Calculated properties

The etch step *ReBr + *Br → ReBr2(g) (the Re is an adatom, and takes Br from the terrace) on Re(0001) with 3.8 Br per nm² on its terrace (1.05 nm² cell) was studied in r2SCAN+rVV10, where its Bader charge of the reacting Br at the TS equals -0.42 e.

The etch step *AgBr + *Br → AgBr2(g) (the Ag is an adatom, and takes Br from the terrace) on Ag(111) with 3.5 Br per nm² on its terrace (1.15 nm² cell) was studied in r2SCAN+rVV10, where its Bader charge of the reacting Br at the TS equals -0.46 e.